First-principles data

At the HSE06 level, strontium nickel antimonide (SrNi2Sb2) in I4/mmm (r²SCAN geometry) shows an a-axis ρ₀λ figure of merit in the constant-mean-free-path approximation of 15.5 ×10⁻¹⁶ Ω m², a product of bulk resistivity and electron mean free path for current along c, with constant mean free path of 12.6 ×10⁻¹⁶ Ω m² and a resistivity × mean free path (constant MFP, based on direction-averaged conductivity) of 14.4 ×10⁻¹⁶ Ω m². At the PBEsol level, post-perovskite IrNaO3 (r2SCAN-relaxed structure, a < c < b) shows an a-axis ρ₀λ figure of merit in the constant-mean-free-path approximation of 8.52 ×10⁻¹⁶ Ω m², a ρλ along the b axis at constant λ of 654 ×10⁻¹⁶ Ω m², a product of bulk resistivity and electron mean free path for current along c, with constant mean free path of 14.6 ×10⁻¹⁶ Ω m² and a resistivity × mean free path (constant MFP, based on direction-averaged conductivity) of 16.0 ×10⁻¹⁶ Ω m². According to LAK, V3CP in Cmcm (r2SCAN-relaxed structure, a < c < b) has an a-axis ρ₀λ figure of merit in the constant-mean-free-path approximation of 10.5 ×10⁻¹⁶ Ω m², a ρλ along the b axis at constant λ of 20.9 ×10⁻¹⁶ Ω m², a product of bulk resistivity and electron mean free path for current along c, with constant mean free path of 8.46 ×10⁻¹⁶ Ω m² and a resistivity × mean free path (constant MFP, based on direction-averaged conductivity) of 11.5 ×10⁻¹⁶ Ω m². At the r²SCAN level, Ni5Al3 intermetallic in Cmmm (a < b setting) (remark: not checked against measurements) shows an a-axis ρ₀λ figure of merit in the constant-mean-free-path approximation of 10.7 ×10⁻¹⁶ Ω m², a ρλ along the b axis at constant λ of 18.4 ×10⁻¹⁶ Ω m², a product of bulk resistivity and electron mean free path for current along c, with constant mean free path of 11.0 ×10⁻¹⁶ Ω m² and a directionally averaged resistivity–mean free path product, constant-λ approximation of 12.6 ×10⁻¹⁶ Ω m². According to r²SCAN, CsCl-type CuPd (remark: not checked against measurements) has a ρ₀λ product (constant mean free path approximation) of 9.81 ×10⁻¹⁶ Ω m². According to HSE06, calcium platinum germanide (CaPtGe2) in Immm (structure optimized with r2SCAN, axes chosen so that c > b > a) has an a-axis ρ₀λ figure of merit in the constant-mean-free-path approximation of 14.9 ×10⁻¹⁶ Ω m², a ρλ along the b axis at constant λ of 45.7 ×10⁻¹⁶ Ω m², a product of bulk resistivity and electron mean free path for current along c, with constant mean free path of 25.5 ×10⁻¹⁶ Ω m² and a resistivity × mean free path (constant MFP, based on direction-averaged conductivity) of 23.4 ×10⁻¹⁶ Ω m². At the HSE06 level, Pd5InSe in P4/mmm (r2SCAN structure) shows an a-axis ρ₀λ figure of merit in the constant-mean-free-path approximation of 21.5 ×10⁻¹⁶ Ω m², a product of bulk resistivity and electron mean free path for current along c, with constant mean free path of 23.5 ×10⁻¹⁶ Ω m² and a resistivity × mean free path (constant MFP, based on direction-averaged conductivity) of 22.1 ×10⁻¹⁶ Ω m². According to r²SCAN, Y3Cu4Sn4 intermetallic in Immm (structure optimized with r2SCAN, axes chosen so that c > b > a) has an a-axis ρ₀λ figure of merit in the constant-mean-free-path approximation of 24.2 ×10⁻¹⁶ Ω m², a ρλ along the b axis at constant λ of 35.7 ×10⁻¹⁶ Ω m², a product of bulk resistivity and electron mean free path for current along c, with constant mean free path of 50.2 ×10⁻¹⁶ Ω m² and a resistivity × mean free path (constant MFP, based on direction-averaged conductivity) of 33.6 ×10⁻¹⁶ Ω m². At the LAK level, alpha-Al2BaGe2 (r²SCAN geometry, b < a < c setting) (remark: its Fermi surface is small, so slight doping could change this greatly) shows an a-axis ρ₀λ figure of merit in the constant-mean-free-path approximation of 516 ×10⁻¹⁶ Ω m², a ρλ along the b axis at constant λ of 240 ×10⁻¹⁶ Ω m², a product of bulk resistivity and electron mean free path for current along c, with constant mean free path of 1020 ×10⁻¹⁶ Ω m² and a resistivity × mean free path (constant MFP, based on direction-averaged conductivity) of 423 ×10⁻¹⁶ Ω m². According to HSE06, LaPdSn in Pnma (r2SCAN structure, axes b < a < c) has an a-axis ρ₀λ figure of merit in the constant-mean-free-path approximation of 26.6 ×10⁻¹⁶ Ω m², a ρλ along the b axis at constant λ of 14.6 ×10⁻¹⁶ Ω m², a product of bulk resistivity and electron mean free path for current along c, with constant mean free path of 27.7 ×10⁻¹⁶ Ω m² and a resistivity × mean free path (constant MFP, based on direction-averaged conductivity) of 21.1 ×10⁻¹⁶ Ω m². At the r²SCAN level, scandium rhodium germanide (ScRhGe) in P-62m (r²SCAN geometry) shows an a-axis ρ₀λ figure of merit in the constant-mean-free-path approximation of 87.9 ×10⁻¹⁶ Ω m², a product of bulk resistivity and electron mean free path for current along c, with constant mean free path of 6.94 ×10⁻¹⁶ Ω m² and a resistivity × mean free path (constant MFP, based on direction-averaged conductivity) of 18.0 ×10⁻¹⁶ Ω m². At the r2SCAN + spin-orbit coupling level, LuPdAl in P-62m (remark: not checked against measurements; the lattice has imaginary phonons at 295 K in one or more functionals) shows an a-axis ρ₀λ figure of merit in the constant-mean-free-path approximation of 17.8 ×10⁻¹⁶ Ω m², a product of bulk resistivity and electron mean free path for current along c, with constant mean free path of 7.80 ×10⁻¹⁶ Ω m² and a directionally averaged resistivity–mean free path product, constant-λ approximation of 12.5 ×10⁻¹⁶ Ω m². At the r²SCAN level, MoIr3 intermetallic in P63/mmc (r²SCAN geometry) shows an a-axis ρ₀λ figure of merit in the constant-mean-free-path approximation of 9.60 ×10⁻¹⁶ Ω m², a product of bulk resistivity and electron mean free path for current along c, with constant mean free path of 8.44 ×10⁻¹⁶ Ω m² and a resistivity × mean free path (constant MFP, based on direction-averaged conductivity) of 9.18 ×10⁻¹⁶ Ω m². At the LAK level, SrAg2 intermetallic in Imma (structure optimized with r2SCAN, axes chosen so that c > b > a) shows an a-axis ρ₀λ figure of merit in the constant-mean-free-path approximation of 15.8 ×10⁻¹⁶ Ω m², a ρλ along the b axis at constant λ of 22.8 ×10⁻¹⁶ Ω m², a product of bulk resistivity and electron mean free path for current along c, with constant mean free path of 19.1 ×10⁻¹⁶ Ω m² and a resistivity × mean free path (constant MFP, based on direction-averaged conductivity) of 18.8 ×10⁻¹⁶ Ω m². According to r2SCAN + spin-orbit coupling, Ni2AuSn4 intermetallic in R-3m (r²SCAN geometry) has an a-axis ρ₀λ figure of merit in the constant-mean-free-path approximation of 10.7 ×10⁻¹⁶ Ω m², a product of bulk resistivity and electron mean free path for current along c, with constant mean free path of 25.1 ×10⁻¹⁶ Ω m² and a resistivity × mean free path (constant MFP, based on direction-averaged conductivity) of 13.2 ×10⁻¹⁶ Ω m². According to r2SCAN + spin-orbit coupling, SrIn4 intermetallic in C2/m (r2SCAN-relaxed structure, b < c < a) has a resistivity × mean free path (constant MFP, based on direction-averaged conductivity) of 26.0 ×10⁻¹⁶ Ω m². According to LAK, Lu2Pd2Pb intermetallic in P4/mbm (r²SCAN geometry) has an a-axis ρ₀λ figure of merit in the constant-mean-free-path approximation of 18.6 ×10⁻¹⁶ Ω m², a product of bulk resistivity and electron mean free path for current along c, with constant mean free path of 10.5 ×10⁻¹⁶ Ω m² and a resistivity × mean free path (constant MFP, based on direction-averaged conductivity) of 14.8 ×10⁻¹⁶ Ω m². According to r²SCAN, Ca5Ge3 in I4/mcm (r2SCAN structure) (remark: the structure isn't fully relaxed; its Fermi surface is small, so slight doping could change this greatly) has an a-axis ρ₀λ figure of merit in the constant-mean-free-path approximation of 187 ×10⁻¹⁶ Ω m², a product of bulk resistivity and electron mean free path for current along c, with constant mean free path of 157 ×10⁻¹⁶ Ω m² and a resistivity × mean free path (constant MFP, based on direction-averaged conductivity) of 176 ×10⁻¹⁶ Ω m². At the r²SCAN level, lithium lanthanum germanide (Li4La3Ge4) in Immm (structure optimized with r2SCAN, axes chosen so that c > b > a) shows an a-axis ρ₀λ figure of merit in the constant-mean-free-path approximation of 23.2 ×10⁻¹⁶ Ω m², a ρλ along the b axis at constant λ of 59.1 ×10⁻¹⁶ Ω m², a product of bulk resistivity and electron mean free path for current along c, with constant mean free path of 40.2 ×10⁻¹⁶ Ω m² and a resistivity × mean free path (constant MFP, based on direction-averaged conductivity) of 35.3 ×10⁻¹⁶ Ω m². At the r2SCAN + spin-orbit coupling level, B11 AuTi in P4/nmm (r²SCAN geometry) shows an a-axis ρ₀λ figure of merit in the constant-mean-free-path approximation of 11.2 ×10⁻¹⁶ Ω m², a product of bulk resistivity and electron mean free path for current along c, with constant mean free path of 31.2 ×10⁻¹⁶ Ω m² and a resistivity × mean free path (constant MFP, based on direction-averaged conductivity) of 14.2 ×10⁻¹⁶ Ω m². According to r2SCAN + spin-orbit coupling, Y3In5 intermetallic in Cmcm (r²SCAN geometry, b < a < c setting) has an a-axis ρ₀λ figure of merit in the constant-mean-free-path approximation of 21.4 ×10⁻¹⁶ Ω m², a ρλ along the b axis at constant λ of 30.3 ×10⁻¹⁶ Ω m², a product of bulk resistivity and electron mean free path for current along c, with constant mean free path of 22.5 ×10⁻¹⁶ Ω m² and a resistivity × mean free path (constant MFP, based on direction-averaged conductivity) of 24.1 ×10⁻¹⁶ Ω m². At the r2SCAN + spin-orbit coupling level, D023 ZrAl3 (ZrAl3 prototype, tI16) (remark: not checked against measurements) shows an a-axis ρ₀λ figure of merit in the constant-mean-free-path approximation of 16.3 ×10⁻¹⁶ Ω m², a product of bulk resistivity and electron mean free path for current along c, with constant mean free path of 30.4 ×10⁻¹⁶ Ω m² and a directionally averaged resistivity–mean free path product, constant-λ approximation of 19.3 ×10⁻¹⁶ Ω m². According to LAK, orthorhombic Bi2Pt (structure optimized with r2SCAN, axes chosen so that c > b > a) (remark: without dispersion, so weakly bound layers or chains may lie too far apart) has an a-axis ρ₀λ figure of merit in the constant-mean-free-path approximation of 47.3 ×10⁻¹⁶ Ω m², a ρλ along the b axis at constant λ of 43.9 ×10⁻¹⁶ Ω m², a product of bulk resistivity and electron mean free path for current along c, with constant mean free path of 41.9 ×10⁻¹⁶ Ω m² and a resistivity × mean free path (constant MFP, based on direction-averaged conductivity) of 44.3 ×10⁻¹⁶ Ω m². At the PBEsol level, niobium platinum oxide (Nb5Pt3O) in P63/mcm (r²SCAN geometry) shows an a-axis ρ₀λ figure of merit in the constant-mean-free-path approximation of 28.2 ×10⁻¹⁶ Ω m², a product of bulk resistivity and electron mean free path for current along c, with constant mean free path of 10.6 ×10⁻¹⁶ Ω m² and a resistivity × mean free path (constant MFP, based on direction-averaged conductivity) of 18.2 ×10⁻¹⁶ Ω m². At the r²SCAN level, Heusler CuNi2Sb (r²SCAN geometry) (remark: the lattice has imaginary phonons at 295 K in one or more functionals) shows a ρ₀λ product (constant mean free path approximation) of 7.61 ×10⁻¹⁶ Ω m². According to LAK, Pt2Al3 intermetallic in P-3m1 (r²SCAN geometry) has an a-axis ρ₀λ figure of merit in the constant-mean-free-path approximation of 14.4 ×10⁻¹⁶ Ω m², a product of bulk resistivity and electron mean free path for current along c, with constant mean free path of 29.3 ×10⁻¹⁶ Ω m² and a resistivity × mean free path (constant MFP, based on direction-averaged conductivity) of 17.3 ×10⁻¹⁶ Ω m². According to HSE06, V3Co in Pm-3n (r2SCAN structure) has a ρ₀λ product (constant mean free path approximation) of 16.1 ×10⁻¹⁶ Ω m². According to r²SCAN, YB2C2 in P4/mbm (r2SCAN structure) has an a-axis ρ₀λ figure of merit in the constant-mean-free-path approximation of 15.2 ×10⁻¹⁶ Ω m², a product of bulk resistivity and electron mean free path for current along c, with constant mean free path of 14.1 ×10⁻¹⁶ Ω m² and a resistivity × mean free path (constant MFP, based on direction-averaged conductivity) of 14.8 ×10⁻¹⁶ Ω m². At the PBEsol level, CaCu4In intermetallic in F-43m (remark: not checked against measurements) shows a ρ₀λ product (constant mean free path approximation) of 11.6 ×10⁻¹⁶ Ω m². At the r²SCAN level, YPb2 in Cmcm (r2SCAN structure, axes c < a < b) shows an a-axis ρ₀λ figure of merit in the constant-mean-free-path approximation of 17.1 ×10⁻¹⁶ Ω m², a ρλ along the b axis at constant λ of 19.4 ×10⁻¹⁶ Ω m², a product of bulk resistivity and electron mean free path for current along c, with constant mean free path of 11.5 ×10⁻¹⁶ Ω m² and a resistivity × mean free path (constant MFP, based on direction-averaged conductivity) of 15.2 ×10⁻¹⁶ Ω m². According to LAK, LaNiSn2 intermetallic in Cmcm (r2SCAN-relaxed structure, a < c < b) has an a-axis ρ₀λ figure of merit in the constant-mean-free-path approximation of 16.6 ×10⁻¹⁶ Ω m², a ρλ along the b axis at constant λ of 23.8 ×10⁻¹⁶ Ω m², a product of bulk resistivity and electron mean free path for current along c, with constant mean free path of 15.6 ×10⁻¹⁶ Ω m² and a resistivity × mean free path (constant MFP, based on direction-averaged conductivity) of 18.0 ×10⁻¹⁶ Ω m². According to r2SCAN + spin-orbit coupling, SrPd5 intermetallic in P6/mmm (remark: not checked against measurements) has an a-axis ρ₀λ figure of merit in the constant-mean-free-path approximation of 13.4 ×10⁻¹⁶ Ω m², a product of bulk resistivity and electron mean free path for current along c, with constant mean free path of 7.37 ×10⁻¹⁶ Ω m² and a directionally averaged resistivity–mean free path product, constant-λ approximation of 10.5 ×10⁻¹⁶ Ω m².